CoNi2 [I4/mmm, #139] ((001) biaxial strain, ε = -0.5%) was studied in r²SCAN, where its lowest optical phonon at the zone centre (negative if imaginary) equals 183.8 cm⁻¹.

H (hydrogen) [Pa-3, #205] (at p = 2 GPa) was studied in r²SCAN+D3(BJ) (remark: doubtful: two programs disagree under rVV10), where its lowest optical phonon at the zone centre (negative if imaginary) equals 136.6 cm⁻¹.

Within PET-MAD-S 1.6 (machine-learned potential), NaAuH2 [R-3m, #166] is found to have a lowest optical phonon at the zone centre (negative if imaginary) of 137.0 cm⁻¹.

Within PBEsol, MgLaNi2Sb2 [P-3m1, #164] is found to have a lowest optical phonon at the zone centre (negative if imaginary) of 77.88 cm⁻¹.